DFT (r2SCAN) predicts that an O atom (bonded to 1 In, 1 Ga and 2 Zn; 3.62 Å from the defect) at interstitial H (charge +1; as a hydroxyl; nearest metals Zn at 2.4 Å, Zn at 2.5 Å, Ga at 2.6 Å, In at 2.8 Å and Zn at 2.8 Å) in amorphous InGaZnO₄ quenched at 270 K/ps (remark: not checked against measurements; a learned potential made the glass; includes a lasting rearrangement of the glass; without the cell's charged background, about 0.2 eV higher per unit of positive charge; with the core hole its sign may differ) has an initial-state O 1s binding-energy shift (relative to its element's mean in the defect-free film) of 0.09 eV and an initial-state O 1s binding-energy shift (relative to the same atom without the defect) of 0.05 eV.